First-principles data

Within r2SCAN meta-GGA, polar Pca2₁ HfO2 with cation-site V and anion-site N fractions of 3.12% and 1.56% respectively (stress-free, one quasi-random Hf31VO63N cell, single domain, axis 1 the long one and 3 along the polarization as counted from fluorite) (remark: not checked against measurements) is found to have an elastic stiffness constant C44 of 93 GPa, an elastic stiffness constant C55 of 84 GPa and an elastic stiffness constant C66 of 129 GPa.
ZrO2:Gd (Pca2₁, 6.25% cation-site substitution, 1.56% of O sites vacant for charge balance) ((001) film at +3% biaxial strain, one quasi-random Zr30Gd2O63 cell, single domain, axis 1 the long one and 3 along the polarization as counted from fluorite) was studied in DFT (PBEsol) (remark: not checked against measurements), where its elastic stiffness constant C44 equals 66 GPa, its elastic stiffness constant C55 equals 43 GPa and its elastic stiffness constant C66 equals 73 GPa.
ZrO2 (polar orthorhombic, No. 29) doped with Mg and Mo on 3.12% and 3.12% of the cation sites respectively (stress-free, one quasi-random Zr30MgMoO64 cell, single domain, axis 1 the long one and 3 along the polarization as counted from fluorite) was studied in r2SCAN meta-GGA (remark: not checked against measurements), where its elastic stiffness constant C44 equals 81 GPa, its elastic stiffness constant C55 equals 72 GPa and its elastic stiffness constant C66 equals 110 GPa.
Within r2SCAN meta-GGA, Pca2₁ Hf0.5Zr0.5O2 ((111) film at 0% biaxial strain, one quasi-random Hf16Zr16O64 cell, single domain, axis 1 the long one and 3 along the polarization as counted from fluorite) (remark: not checked against measurements) is found to have an elastic stiffness constant C44 of 92 GPa, an elastic stiffness constant C55 of 89 GPa and an elastic stiffness constant C66 of 130 GPa.
polar orthorhombic (Pca21) HfO2 with Sc on 6.25% of the cation sites and compensating vacancies on 1.56% of the O sites ((111) film at +3% biaxial strain, one quasi-random Hf30Sc2O63 cell, single domain, axis 1 the long one and 3 along the polarization as counted from fluorite) was studied in r2SCAN+rVV10 (remark: not checked against measurements), where its elastic stiffness constant C44 equals 76 GPa, its elastic stiffness constant C55 equals 37 GPa and its elastic stiffness constant C66 equals 90 GPa.
Within DFT (PBEsol), polar orthorhombic (Pca21) Hf0.5Zr0.5O2 with Ga on 12.5% of the cation sites and Nb on 12.5% of the cation sites (stress-free, one quasi-random Hf12Zr12Ga4Nb4O64 cell, single domain, axis 1 the long one and 3 along the polarization as counted from fluorite) (remark: not checked against measurements) is found to have an elastic stiffness constant C44 of 69 GPa, an elastic stiffness constant C55 of 59 GPa and an elastic stiffness constant C66 of 95 GPa.
Within r2SCAN meta-GGA, polar Pca2₁ ZrO2 with cation-site Al and anion-site F fractions of 3.12% and 1.56% respectively (stress-free, one quasi-random Zr31AlO63F cell, single domain, axis 1 the long one and 3 along the polarization as counted from fluorite) (remark: not checked against measurements) is found to have an elastic stiffness constant C44 of 83 GPa, an elastic stiffness constant C55 of 75 GPa and an elastic stiffness constant C66 of 112 GPa.
HfO2:Y (Pca2₁, 12.5% cation-site substitution, 3.12% of O sites vacant for charge balance) ((111) film at 0% biaxial strain, one quasi-random Hf28Y4O62 cell, single domain, axis 1 the long one and 3 along the polarization as counted from fluorite) was studied in r2SCAN meta-GGA (remark: not checked against measurements), where its elastic stiffness constant C44 equals 78 GPa, its elastic stiffness constant C55 equals 62 GPa and its elastic stiffness constant C66 equals 103 GPa.
Hf0.5Zr0.5O2:Ba (Pca2₁, 3.12% cation-site substitution, 1.56% of O sites vacant for charge balance) ((001) film at -2% biaxial strain, one quasi-random Zr16Hf15BaO63 cell, single domain, axis 1 the long one and 3 along the polarization as counted from fluorite) was studied in r2SCAN+rVV10 (remark: not checked against measurements), where its elastic stiffness constant C44 equals 94 GPa, its elastic stiffness constant C55 equals 98 GPa and its elastic stiffness constant C66 equals 137 GPa.
Within HSE06 hybrid DFT, ZrO2:Ti (Pca2₁, Ti on 9.38% of cation sites) (stress-free, one quasi-random Zr29Ti3O64 cell, single domain, axis 1 the long one and 3 along the polarization as counted from fluorite) (remark: not checked against measurements) is found to have an elastic stiffness constant C44 of 82 GPa, an elastic stiffness constant C55 of 58 GPa and an elastic stiffness constant C66 of 103 GPa.
HfO2:Gd (Pca2₁, 12.5% cation-site substitution, 3.12% of O sites vacant for charge balance) ((111) film at -2% biaxial strain, one quasi-random Hf28Gd4O62 cell, single domain, axis 1 the long one and 3 along the polarization as counted from fluorite) was studied in DFT-LDA (remark: not checked against measurements), where its elastic stiffness constant C44 equals 80 GPa, its elastic stiffness constant C55 equals 82 GPa and its elastic stiffness constant C66 equals 111 GPa.
Within r2SCAN+rVV10, o-ZrO2 (Pca2₁, polar) with 1.56% of O sites vacant and uncompensated ((111) film at -2% biaxial strain, Zr32O63 cell, single domain, axis 1 the long one and 3 along the polarization as counted from fluorite) (remark: not checked against measurements) is found to have an elastic stiffness constant C44 of 91 GPa, an elastic stiffness constant C55 of 100 GPa and an elastic stiffness constant C66 of 137 GPa.
Within r2SCAN meta-GGA, ZrO2:Sr (Pca2₁, 6.25% cation-site substitution, 3.12% of O sites vacant for charge balance) ((111) film at -2% biaxial strain, one quasi-random Zr30Sr2O62 cell, single domain, axis 1 the long one and 3 along the polarization as counted from fluorite) (remark: not checked against measurements) is found to have an elastic stiffness constant C44 of 76 GPa, an elastic stiffness constant C55 of 69 GPa and an elastic stiffness constant C66 of 89 GPa.
Within r2SCAN+rVV10, ZrO2 (polar orthorhombic, No. 29) doped with Sc and Nb on 6.25% and 6.25% of the cation sites respectively (stress-free, one quasi-random Zr28Sc2Nb2O64 cell, single domain, axis 1 the long one and 3 along the polarization as counted from fluorite) (remark: not checked against measurements) is found to have an elastic stiffness constant C44 of 86 GPa, an elastic stiffness constant C55 of 87 GPa and an elastic stiffness constant C66 of 124 GPa.
Within HSE06 hybrid DFT, Pca2_1 ZrO2:(La,Ti) with 12.5% La and 6.25% Ti on the cation sublattice and 3.12% charge-compensating V_O on the O sublattice (stress-free, one quasi-random Zr26La4Ti2O62 cell, single domain, axis 1 the long one and 3 along the polarization as counted from fluorite) (remark: not checked against measurements; the polar phase is strongly distorted) is found to have an elastic stiffness constant C44 of 34 GPa, an elastic stiffness constant C55 of 49 GPa and an elastic stiffness constant C66 of 62 GPa.
Within r2SCAN+rVV10, Hf0.5Zr0.5O2:In (Pca2₁, 18.8% cation-site substitution, 4.69% of O sites vacant for charge balance) (stress-free, one quasi-random Hf13Zr13In6O61 cell, single domain, axis 1 the long one and 3 along the polarization as counted from fluorite) (remark: not checked against measurements; the polar phase is strongly distorted; a more distorted form of the stress-free polar phase is lower) is found to have an elastic stiffness constant C44 of 65 GPa, an elastic stiffness constant C55 of 62 GPa and an elastic stiffness constant C66 of 83 GPa.
Hf0.5Zr0.5O2:Mg (Pca2₁, 6.25% cation-site substitution, 3.12% of O sites vacant for charge balance) ((001) film at 0% biaxial strain, one quasi-random Hf15Zr15Mg2O62 cell, single domain, axis 1 the long one and 3 along the polarization as counted from fluorite) was studied in r2SCAN meta-GGA (remark: not checked against measurements), where its elastic stiffness constant C44 equals 74 GPa, its elastic stiffness constant C55 equals 73 GPa and its elastic stiffness constant C66 equals 101 GPa.
Within HSE06 hybrid DFT, ZrO2 (polar orthorhombic, No. 29) doped with Ca and Mo on 3.12% and 3.12% of the cation sites respectively (stress-free, one quasi-random Zr30CaMoO64 cell, single domain, axis 1 the long one and 3 along the polarization as counted from fluorite) (remark: not checked against measurements) is found to have an elastic stiffness constant C44 of 81 GPa, an elastic stiffness constant C55 of 61 GPa and an elastic stiffness constant C66 of 102 GPa.
Within DFT (PBEsol), ZrO2 (polar orthorhombic, No. 29) doped with Al and Ta on 6.25% and 6.25% of the cation sites respectively (stress-free, one quasi-random Zr28Al2Ta2O64 cell, single domain, axis 1 the long one and 3 along the polarization as counted from fluorite) (remark: not checked against measurements) is found to have an elastic stiffness constant C44 of 77 GPa, an elastic stiffness constant C55 of 70 GPa and an elastic stiffness constant C66 of 107 GPa.
Within DFT-LDA, polar Pca2₁ HfO2 with cation-site Nb and anion-site N fractions of 12.5% and 6.25% respectively (stress-free, one quasi-random Hf28Nb4O60N4 cell, single domain, axis 1 the long one and 3 along the polarization as counted from fluorite) (remark: not checked against measurements) is found to have an elastic stiffness constant C44 of 93 GPa, an elastic stiffness constant C55 of 99 GPa and an elastic stiffness constant C66 of 142 GPa.
Within r2SCAN+rVV10, Hf0.5Zr0.5O2:Er (Pca2₁, 6.25% cation-site substitution, 1.56% of O sites vacant for charge balance) ((001) film at 0% biaxial strain, one quasi-random Hf15Zr15Er2O63 cell, single domain, axis 1 the long one and 3 along the polarization as counted from fluorite) (remark: not checked against measurements) is found to have an elastic stiffness constant C44 of 87 GPa, an elastic stiffness constant C55 of 83 GPa and an elastic stiffness constant C66 of 119 GPa.
ZrO2:Ga (Pca2₁, 6.25% cation-site substitution, 1.56% of O sites vacant for charge balance) ((001) film at -1% biaxial strain, one quasi-random Zr30Ga2O63 cell, single domain, axis 1 the long one and 3 along the polarization as counted from fluorite) was studied in r2SCAN meta-GGA (remark: not checked against measurements), where its elastic stiffness constant C44 equals 71 GPa, its elastic stiffness constant C55 equals 62 GPa and its elastic stiffness constant C66 equals 104 GPa.
polar orthorhombic (Pca21) HfO2 with Ga on 12.5% of the cation sites and Ta on 12.5% of the cation sites (stress-free, one quasi-random Hf24Ga4Ta4O64 cell, single domain, axis 1 the long one and 3 along the polarization as counted from fluorite) was studied in DFT (PBEsol) (remark: not checked against measurements), where its elastic stiffness constant C44 equals 75 GPa, its elastic stiffness constant C55 equals 66 GPa and its elastic stiffness constant C66 equals 104 GPa.
Within HSE06 hybrid DFT, polar Pca2₁ Hf0.5Zr0.5O2 with cation-site Ta and anion-site N fractions of 3.12% and 1.56% respectively (stress-free, one quasi-random Zr16Hf15TaO63N cell, single domain, axis 1 the long one and 3 along the polarization as counted from fluorite) (remark: not checked against measurements) is found to have an elastic stiffness constant C44 of 95 GPa, an elastic stiffness constant C55 of 87 GPa and an elastic stiffness constant C66 of 128 GPa.
Within r2SCAN meta-GGA, Hf0.5Zr0.5O2:C (Pca2₁, C on 3.12% of cation sites) (stress-free, one quasi-random Zr16Hf15CO64 cell, single domain, axis 1 the long one and 3 along the polarization as counted from fluorite) (remark: not checked against measurements) is found to have an elastic stiffness constant C44 of 83 GPa, an elastic stiffness constant C55 of 81 GPa and an elastic stiffness constant C66 of 116 GPa.
Hf0.5Zr0.5O2 (polar orthorhombic, No. 29) doped with Gd and Ta on 3.12% and 3.12% of the cation sites respectively (stress-free, one quasi-random Hf15Zr15GdTaO64 cell, single domain, axis 1 the long one and 3 along the polarization as counted from fluorite) was studied in DFT (PBEsol) (remark: not checked against measurements), where its elastic stiffness constant C44 equals 85 GPa, its elastic stiffness constant C55 equals 86 GPa and its elastic stiffness constant C66 equals 125 GPa.
Within r2SCAN meta-GGA, HfO2:Co (Pca2₁, 9.38% cation-site substitution, 4.69% of O sites vacant for charge balance) (stress-free, one quasi-random Hf29Co3O61 cell, single domain, axis 1 the long one and 3 along the polarization as counted from fluorite) (remark: not checked against measurements) is found to have an elastic stiffness constant C44 of 69 GPa, an elastic stiffness constant C55 of 67 GPa and an elastic stiffness constant C66 of 96 GPa.
Within r2SCAN+rVV10, HfO2:Ca (Pca2₁, 3.12% cation-site substitution, 1.56% of O sites vacant for charge balance) ((001) film at +2% biaxial strain, one quasi-random Hf31CaO63 cell, single domain, axis 1 the long one and 3 along the polarization as counted from fluorite) (remark: not checked against measurements) is found to have an elastic stiffness constant C44 of 87 GPa, an elastic stiffness constant C55 of 70 GPa and an elastic stiffness constant C66 of 107 GPa.
Hf0.5Zr0.5O2 (polar orthorhombic, No. 29) doped with In and Ta on 3.12% and 3.12% of the cation sites respectively (stress-free, one quasi-random Hf15Zr15InTaO64 cell, single domain, axis 1 the long one and 3 along the polarization as counted from fluorite) was studied in DFT-LDA (remark: not checked against measurements), where its elastic stiffness constant C44 equals 90 GPa, its elastic stiffness constant C55 equals 96 GPa and its elastic stiffness constant C66 equals 135 GPa.
Within r2SCAN meta-GGA, ZrO2:Ca (Pca2₁, 3.12% cation-site substitution, 1.56% of O sites vacant for charge balance) ((001) film at +1% biaxial strain, one quasi-random Zr31CaO63 cell, single domain, axis 1 the long one and 3 along the polarization as counted from fluorite) (remark: not checked against measurements) is found to have an elastic stiffness constant C44 of 78 GPa, an elastic stiffness constant C55 of 66 GPa and an elastic stiffness constant C66 of 98 GPa.
Within r2SCAN meta-GGA, polar orthorhombic (Pca21) Hf0.5Zr0.5O2 with Y on 6.25% of the cation sites and Ta on 6.25% of the cation sites (stress-free, one quasi-random Hf14Zr14Y2Ta2O64 cell, single domain, axis 1 the long one and 3 along the polarization as counted from fluorite) (remark: not checked against measurements) is found to have an elastic stiffness constant C44 of 89 GPa, an elastic stiffness constant C55 of 85 GPa and an elastic stiffness constant C66 of 124 GPa.
Within r2SCAN+rVV10, polar Pca2₁ HfO2 with cation-site Nb and anion-site N fractions of 3.12% and 1.56% respectively (stress-free, one quasi-random Hf31NbO63N cell, single domain, axis 1 the long one and 3 along the polarization as counted from fluorite) (remark: not checked against measurements) is found to have an elastic stiffness constant C44 of 98 GPa, an elastic stiffness constant C55 of 99 GPa and an elastic stiffness constant C66 of 141 GPa.